Computed values

We ran PBE on monoclinic CaZrGeO5 (space group No. 15) and found that its magnetic moment is 0.00 μB per atom.
We ran r2SCAN+rVV10 on orthorhombic scandium oxychloride (space group No. 59) and found that its magnetic moment is 0.00 μB per atom.
We ran r2SCANh on cubic Li5Cu3Se4 (space group No. 215) and found that its magnetic moment is 0.00 μB per atom.
When rhombohedral SrThAs2 (space group No. 166) is calculated with r2SCAN+rVV10, the magnetic moment is 0.00 μB per atom.